First-principles data

Ag2 Sn1 Te3 (space group Cmc21)
functional: r2SCAN+rVV10
D_calc: 6.02 g cm⁻³
formation energy ΔEcp relative to the most competing phases: 48 meV per atom
energy of cohesion: 3.00 eV atom⁻¹

O3 Tc1 Zn1 (space group R3c), temperature: 300
functional: Boltzmann equation in r2SCAN
remark: without scattering by spins
average lattice thermal conductivity at 300 K (r2SCAN): 4.48 W/mK
worst-direction phonon thermal conductivity kph at 300 K (Boltzmann transport, r2SCAN): 4.22 W/mK
κL,max/κL,min at 300 K (r2SCAN, BTE): 1.19

Mg3 Te4 Tl2 (space group P-3m1)
functional: r2SCAN+rVV10
mean atomic volume: 33.6 Å³/atom

B5 O26 P7 Pt1 (space group P2)
functional: DFT (r2SCAN)
D_calc: 3.31 g cm⁻³
formation energy ΔEcp relative to the most competing phases: 51 meV per atom
energy of cohesion: 5.72 eV atom⁻¹

LiBeN (space group P4/nmm)
functional: hybrid DFT (HSE06)
computed band gap: 4.29 eV

Cd1 Cu2 Ge1 S1 Te3(10-1) (space group Cm)
functional: r2SCAN+rVV10
remark: may be polar
surface formation energy: 0.54 J m⁻²

mercuric iodate (space group P3)
functional: r2SCAN+rVV10
enthalpy of formation: -0.38 eV atom⁻¹

B3 Ir2 (space group P63/mmc)
functional: DFT (r2SCAN)
net transport spin polarization along the majority-spin direction: 0.00 %
smallest principal value of the plasma frequency tensor: 2.16 eV
intraband plasma frequency maximised over crystal directions: 5.55 eV
resistivity × mean free path (ρλ): 14.8 10⁻¹⁶ Ω m²
ρλ figure of merit along the optimum axis: 10.7 10⁻¹⁶ Ω m²
(ρλ)_max (worst axis): 62.3 10⁻¹⁶ Ω m²